DFT results

We ran rVV10 on SbSeCl (Cm) and found that its formation energy is -0.61 eV/atom.
When UCo2Ni2Sn (Imm2) is calculated with r²SCAN (remark: doubtful: it includes the strain energy of another functional's geometry), the formation energy is -0.05 eV/atom.
We ran PBEsol on Y3IrO (R-3c) and found that its formation energy is -1.59 eV/atom.
We ran LDA on Sc4FePd2Zn (R-3m) (remark: doubtful: it includes the strain energy of another functional's geometry) and found that its formation energy is -0.58 eV/atom.